Simulation summary

| Crystal | Symmetry | System | Method | Remark | Result |
|---|---|---|---|---|---|
| an O vacancy with added 2 F near the interface of amorphous HfO2 on amorphous In2O3 | - | 0.6 Å into the amorphous In2O3 from interface 1 | DFT-r2SCAN | one site in one model; a lower structure may be missing; not checked against measurements | defect passivation energy, F2 molecule reference, mid-gap Fermi level of amorphous In2O3 (negative = energy released) -6.06 eV; reaction energy of defect + 2 HF → passivated defect + H2 (negative if exothermic), Fermi level at mid-gap of amorphous In2O3 -0.42 eV |
| wurtzite AlN | P63mc | substitutional titanium impurity at the aluminum site (TiAl), BTE-RTA, T = 300 K, q = +1, n_def = 1e20 cm⁻³, carrier-phonon scattering not included | PBEsol (partly with r2SCAN force constants) + T-matrix and Boltzmann transport | the same calculation in r2SCAN missed its lab check on dopants that give free carriers; the defect's scattering is probably a little low | 50% accumulation frequency of the lattice thermal conductivity 4.0 THz; phonon mean free path (MFP) at which cumulative κ reaches 50% of the total 350 nm |
| OH-covered Cu2O(100) (5.6 bridging OH per nm²), a model for native Cu oxide | - | tetrakis(dimethylamido)hafnium adsorbed on a full inhibitor layer of aniline (bound by aniline + OH* → C6H6N* + H2O; 4.2 per nm²), less one molecule per cell,, 1.43 nm² periodic slab model | HSE06-D3(BJ)//r2SCAN+rVV10 | not checked against measurements | adsorption energy for molecular (undissociated) adsorption, negative if favourable -1.01 eV |
| HF attack on a Si(OSiH3)(OH)2-OSiH3 cluster representing SiO2 with Si–O bond rupture in aqueous medium | - | associative attack at 1 molar etchant, with 3 more water molecules included explicitly | LC-ωPBE-D3(BJ)/SMD//B3LYP-D4 | this method missed its lab check; in ωB97M-V/SMD it lies below a neighboring minimum, so is no barrier from that side | relative Gibbs energy of TS2 (hydrogen transfer, 25 °C, separated reactants as zero) 43.6 kJ mol⁻¹ |
| sinoite (Si2N2O) | - | substitutional zinc impurity at the silicon site (ZnSi), net magnetization 1 μB (q = -1), 0 μB (q = -2) | DD-r2SCAN | from an extrapolated curve; such barriers missed their lab check, and real ones can be far lower | ΔE_b for hole capture, q = -2 (classical, from potential energy curves along the configuration coordinate) 1.01 eV |
| H2(ads) on hex. MoSi2(10-11) (Si-term.) | - | - | optB88-vdW//rev-vdW-DF2 | the same calculation in rev-vdW-DF2 missed its lab check | energy of adsorption (negative = exothermic) -0.08 eV |
| isolated neutral S–Cu atom pair | - | lowest electronic state obtained, classical binary collision, repulsive part of the potential only, energy in the centre-of-mass frame | scalar-relativistic r2SCAN | not checked against measurements | transport cross section at 100 eV 2.91 Å²; transport cross section at 300 eV 1.77 Å²; transport cross section at 1000 eV 0.938 Å²; transport cross section at 3000 eV 0.442 Å² |
| HfRe2 | P63/mmc | structure optimized with r2SCAN | HSE06 + Boltzmann transport with a constant mean free path | the same calculation in r2SCAN missed its lab check | Hall carrier density at 295 K from the absolute value of the average Hall coefficient 13.1 ×10²² cm⁻³; Hall mobility μ_H at 295 K per nanometer of mean free path 0.379 cm²/(V s) |
| bare amorphous InGaZnO4 | - | etch step CH2F2(g) → CH2F (on 1 O) + F (on 2 Zn) (CH2F2 breaking its C-F bond), 1.16 nm² cell | RPBE//r2SCAN+rVV10 | not checked against measurements; one patch of a glass that a learned potential made | activation barrier relative to the adsorbed reactants 1.35 eV; transition-state energy minus the sum of the isolated reactant energies 1.23 eV; activation energy of the reverse reaction 2.29 eV |
| AlN (wurtzite), Y content 8.33% of all cation sites, Y in alternate (0001) layers only | - | unstrained Al44Y4N48 supercell | DFT (LDA) | - | piezoelectrically stiffened longitudinal sound velocity along the c axis 10.04 km/s |
| freestanding ZnO thin film with (10-10) orientation and 2 cation layers derived from the wurtzite structure (P63mc) | - | unpassivated | LDA on r2SCAN+rVV10 geometries | not checked against measurements; the film left that phase as it relaxed, and what it became depends on the search | slab energy in excess of the bulk crystal divided by the total area of both surfaces 1.029 J/m^2; energy difference ΔE relative to the bulk P63mc wurtzite polymorph 539.5 meV per cation; magnitude of the vacuum-level step across the film 0.00 eV |
| amorphous SiO2 surface with an OH density of 4.1 nm⁻² | - | reaction [C4H7O2]* + HfCl4 → Cl* + [C4H7O2]HfCl3 at a full inhibitor layer of butanoic acid (bound by nPrCOOH + OH* → C4H7O2* + H2O; 3.4 per nm²), A = 1.45 nm², P = 10 Pa | transition-state theory on ωB97M-V//r2SCAN+rVV10 | not checked against measurements; one patch of a glass that a learned potential made; the separated products may be too high; the slab has a lower form; with estimated vibrations | Arrhenius activation energy for desorption of the gaseous product at 250 °C 1.84 eV; lg(k_des/s⁻¹) for gaseous product desorption, T = 250 °C 2.3 |